V2B2C (R-3m, rhombohedral); DFT (PBEsol); energy of formation -0.65 eV per atom
Pd5NiMg6 (P-3m1, trigonal); DFT (r2SCAN); energy of formation -0.60 eV per atom
Sc3SiC3 (P6_3mc, hexagonal); DFT (r2SCAN); energy of formation -0.51 eV per atom
In3Ni4YO14 (R-3m, rhombohedral); r2SCAN+U; energy of formation -1.52 eV per atom
W2Zn3Pb3O12 (Ia-3d, cubic); r2SCAN+U; energy of formation -1.84 eV per atom
Sn4RbCs7Br6Cl18 (Cmm2, orthorhombic); DFT (r2SCAN); energy of formation -1.70 eV per atom
LuSe2S (Cmcm, orthorhombic); r2SCAN+rVV10; energy of formation -1.39 eV per atom
LaBa2PN4 (P2_1/m, monoclinic); DFT (r2SCAN); energy of formation -1.21 eV per atom